orthorhombic CuGe2As3(010) surface (Imm2), film thickness 5.9 Å; r2SCAN-L; DOS near E_F (about ±0.2 eV) 0.229 states/eV per atom
monoclinic CaCdC4N4S4 (C2); DFT (PBEsol); atomic volume 19.1 Å3/atom
tetragonal Ba2SrMg (P4mm); N12-SX; DOS near E_F (about ±0.4 eV) 1.109 states/eV per atom
tetragonal TaW2Mo (P4mm), neutral Ta antisite on the W site (Ta_W) (8-fold site), supercell size: 32 atoms, reference: pure elements; MS0 (remark: doubtful: it includes the strain energy of another functional's geometry); ΔE_f -0.27 eV